When Na2LiH3I2ClBr3 (P1) is calculated with PBEsol+D3 (remark: doubtful: it includes the strain energy of another functional's geometry), the E_f is -1.01 eV atom⁻¹.

When Ti3Zn2Ga (P4/mmm) is calculated with PBEsol, the lowest q = 0 optical phonon frequency ν_opt (minus sign if imaginary) is 107.8 1/cm, the basal-plane ρ_e-ph at room temperature is 19.95 μΩ cm, the phonon-limited resistivity along the c axis at room temperature is 43.11 μΩ cm, the λ is 0.407 and the mean free path l_e of conduction electrons at room temperature is 4.652 nm.

We ran HSE12s on PdNiP (P-62m) and found that its electronic DOS in a window of about ±0.2 eV centered on the Fermi energy is 0.333 states/eV per atom.

When ZrRu2Si (Fm-3m) (lattice parameters set to TiRu2Si values) is calculated with LAK, the calculated direct gap E_g,dir is 0.829 eV.

We ran HSE06 on InAl4SbAs4 (R3m) (-0.5% biaxial strain in the (11-20) plane) and found that its strain perpendicular to the (11-20) plane is 0.310 %.

We ran r²SCAN on MoNiCuAl (F-43m) (on the lattice of TiNiCuAl) and found that its average nearest-neighbor distance ⟨d_NN⟩ is 2.560 angstrom and its average nearest-neighbor distance at the 8-coordinate Mo site is 2.560 angstrom.

We ran LDA on Ba3SSe2 (P-3m1) and found that its directionally averaged hole effective mass (harmonic mean) is 0.500 m_0.

When ZrNiGe (P4/nmm) is calculated with HSE06, the calculated VBM–CBM gap is 0.00 eV.

We ran PBEsol on Pb3ZnSTe3 (Amm2) (remark: doubtful) and found that its directionally averaged hole effective mass (harmonic mean) is 0.282 m_0.

When IrCu2Al3 (P-3m1) is calculated with r²SCAN, the electronic DOS in a window of about ±0.2 eV centered on the Fermi energy is 0.253 states/eV per atom, the polarization-averaged intraband plasma energy is 6.023 eV, the Drude plasma frequency for light polarized in the basal plane is 6.324 eV, the Drude plasma frequency for light polarized along c is 5.370 eV, the orientation-averaged ρλ product is 11.78 10⁻¹⁶ Ω m² and the (ρλ)_ab is 10.76 10⁻¹⁶ Ω m².

We ran r²SCAN on Cs2SrCd2S4 (C2/m) and found that its lowest q = 0 optical phonon frequency ν_opt (minus sign if imaginary) is 39.56 1/cm, its mean clamped-ion dielectric constant is 4.149 and its directionally averaged long-wavelength refractive index is 2.037.

When TiIrAgCu (F-43m) is calculated with r²SCAN, the calculated VBM–CBM gap is 0.00 eV.

We ran PET-OMat-S (machine-learned potential) on Mn4Co4BiSb3 (P-43m) (lattice parameters set to Mn4Rh4BiSb3 values) and found that its lowest q = 0 optical phonon frequency ν_opt (minus sign if imaginary) is 69.52 1/cm.

When aluminum monoxycarbide (I-42d) is calculated with LDA, the calculated direct gap E_g,dir is 2.197 eV.

When BaZnAlSi2 (I-4m2) is calculated with HSE03, the calculated VBM–CBM gap is 0.00 eV.

When MgZn2Cl6 (C2/m) is calculated with r²SCAN+D3(BJ) (remark: doubtful), the directionally averaged hole effective mass (harmonic mean) is 1.526 m_0.

When CoCu (Amm2) is calculated with MACE-MPA-0 (machine-learned potential) (remark: without LO-TO splitting), the top zone-centre optical mode is 240 1/cm.

When La2Si (Cmcm) is calculated with r²SCAN, the volume per atom is 31.0 Å^3/atom.

We ran PBEsol on pyrite-type GeN2 (Pa-3) and found that its calculated VBM–CBM gap is 2.39 eV.

We ran SG4 on NbNi2 (Fd-3m) and found that its calculated VBM–CBM gap is 0.00 eV.

We ran HSE06 on CdHgSeTe (R3m) ((0001)-plane biaxial strain: +1%) and found that its volume per atom is 32.6 Å^3/atom.

We ran PBEsol on BaSr2SnN (P4/mmm) and found that its volume per atom is 29.0 Å^3/atom.

We ran PBEsol on FeSi2 (P4/mmm) (+2% uniaxial strain along [001], other dimensions held) and found that its electronic DOS in a window of about ±0.2 eV centered on the Fermi energy is 0.415 states/eV per atom, its mean Fermi speed is 2.525 10⁵ m/s, its strain energy is 6.871 meV/atom and its uniaxial stress σ (positive in tension) is 8.907 GPa.

We ran r²SCAN on A15 V3Ge (Pm-3n) (-1.5% uniaxial strain along [001]) and found that its lowest q = 0 optical phonon frequency ν_opt (minus sign if imaginary) is 110.5 1/cm.